We ran RPBE on Ni at the Σ13 (314̄0)[0001] symmetric tilt grain boundary in hcp Ru (one solute atom per 0.83 nm²) (remark: the same calculation in r2SCAN missed its lab check) and found that its segregation energy from a substitutional site in bulk Ru (negative if bound) (most stable site) is -0.55 eV.
When Cl at the coincidence interface of Ru(0001) with Ta-terminated WC-type TaN(0001) (one solute atom per 1.01 nm², matched at 16:13 surface cells, rotated by 13.9°, TaN strained by 2.2% and 2.2%) is calculated with RPBE (remark: not checked against measurements; an idealized interface, with no sites tried inside the TaN), the segregation energy from a substitutional site in bulk Ru (negative if bound) (most stable site) is -1.21 eV.